Sc-Pd-Al compound Sc3Pd2Al7 (R-3m) / r2SCAN / nearest neighbours (Pd–Al) 2.55 Å / nearest neighbours (Al–Al) 2.62 Å / nearest neighbours (Sc–Pd) 3.07 Å / nearest neighbours (Sc–Al) 3.11 Å
Mg2Co3 (C2/m) / r2SCAN / nearest neighbours (Co–Co) 2.34 Å / nearest neighbours (Mg–Co) 2.66 Å / nearest neighbours (Mg–Mg) 2.72 Å
Ag2USb2S6 (C2/m) / r2SCAN / nearest neighbours (Ag–S) 2.61 Å / nearest neighbours (Sb–S) 2.63 Å / nearest neighbours (U–S) 2.66 Å
C15H13Cl3LuN3O (P-1) / r²SCAN+rVV10 / nearest neighbours (H–O) 0.98 Å / nearest neighbours (H–C) 1.08 Å / nearest neighbours (N–C) 1.34 Å / nearest neighbours (H–Cl) 2.15 Å / nearest neighbours (Lu–O) 2.29 Å / nearest neighbours (Lu–Cl) 2.53 Å